## clean TiN(100) surface, surface Ti atom (bonded to 5 N, and to Cl of the adsorbate; level with the adsorbate-free surface's top heavy atom; one of 4 alike) beside intact adsorbed GeCl4, adsorption density 0.86 nm⁻²
r2SCAN on r2SCAN+rVV10 geometries results
remark: partly dissociated, with a bond stretched by over 18%
Bader charge of Ti (ground state): 1.89 e
Bader charge of Ti (with the core hole, counting its charge): 1.51 e

## hydroxylated anatase TiO₂(001) surface (4.7 terminal OH/nm²), surface Ti atom (bonded to 4 O, and to 2 O of the adsorbate; 1.4 Å below the adsorbate-free surface's top heavy atom) beside the adsorbed product of the step OH* + H2O2 → OOH* + H2O, adsorption density 0.78 nm⁻²
r2SCAN on r2SCAN+rVV10 geometries results
remark: the real surface's full reconstruction is left out; the product may have lower forms
Bader charge of Ti (ground state): 2.25 e
Bader charge of Ti (with the core hole, counting its charge): 2.04 e